Calculated properties

formula, symmetry, system, expt., method, remark, electron affinity χ [eV]
BN, F-43m, "(110) surface, 9.0 Å film", "BN (cubic, F-43m): electron affinity -0.3 eV", DFT-PBEsol, -, 4.47
In2SeS, P63mc, "sheet, 2 layers", -, HSE06@PBE, doubtful, 4.27
NaLiSb2Se4 (010), "Cm, monoclinic", 14.3 Å thick film, -, SCAN, -, 4.54
PtS2, P-3m1, "sheet, 3 layers", -, DFT-PBEsol, -, 4.99
diantimony tritelluride, "R-3m, rhombohedral", "2D sheet, 1-layer", -, DFT (LDA), -, 3.59
In2Ga3PAs4 (11-20), "R3m, rhombohedral", 8.2 Å thick film, -, DFT-PBEsol, -, 3.99
GeBiSbTe4, "R3m, rhombohedral", "2D sheet, 1-layer", -, r²SCAN+rVV10, doubtful, 4.79
aluminium orthovanadate (100), "I-4m2, tetragonal", 5.5 Å thick film, -, DFT (LDA), -, 6.95
chalcopyrite AgGaS2, I-42d, "(110) surface, 8.0 Å film", -, DFT (LDA), -, 4.62
chalcopyrite MgSiP2, I-42d, "(110) surface, 4.1 Å film", -, DFT-r2SCAN, -, 4.17
Na5Cl3I2 (100), "C2/m, monoclinic", 18.4 Å thick film, -, PW91, -, 2.85
lithium alanate (110), "P-43m, cubic", 5.7 Å thick film, -, DFT-HSE06, -, 2.12
o-hafnium(IV) oxide (100), "Pca2_1, orthorhombic", 10.4 Å thick film, HfO2 (phase not stated): electron affinity 2.7 eV, rSCAN, -, 2.84
GaAl2AsSb2 (010), "Imm2, orthorhombic", 6.4 Å thick film, -, DFT-PBEsol, -, 4.69
rhombohedral moly disulfide, -, "2D sheet, 1-layer", MoS2 (P63/mmc): electron affinity 4 eV, DFT (LDA), -, 4.22
W2SSe3, P2/m, "sheet, 2 layers", -, revPBE, -, 3.36